Computed values

Crystal, Method, Remark, Result
P63/mmc MnTe(10-10) on I41/amd ZrSiO4(100), r2SCAN+rVV10, -, work of separation (WoS) 0.318 J/m²; minimum interfacial distance 2.09 angstrom; interfacial dipole 0.588 eV
body-centered cubic Li(110)/MAX-phase Ti₂GaN(101̄0) junction, r2SCAN+rVV10, -, work of separation (WoS) 1.29 J/m²; minimum interfacial distance 2.11 angstrom; ΔΦ (Li relative to Ti₂GaN) -0.804 eV
cubic CrN(100)/SiC(110) (F4̄3m) junction, r2SCAN+rVV10, -, work of separation (WoS) 3.32 J/m²; minimum interfacial distance 1.84 angstrom; interfacial dipole -1.81 eV
"face-centered cubic Au(110)/cubic ZnGa₂O₄(110) junction, coincidence cell 3", r2SCAN+rVV10, this method failed a lab check: work of separation, work of separation (WoS) 0.999 J/m²